| crystal | system | theory | remark | energy to release F to an interstitial site 7.0 Å into amorphous InGaZn4O7, Fermi level at the VBM of amorphous InGaZn4O7 [eV] |
|---|---|---|---|---|
| an O vacancy with added F near the interface of amorphous Al2O3 on amorphous InGaZn4O7 | 2.2 Å into the amorphous InGaZn4O7 from interface 1 | HSE06 | one site in one model; a lower structure may be missing; not checked against measurements | 2.13 |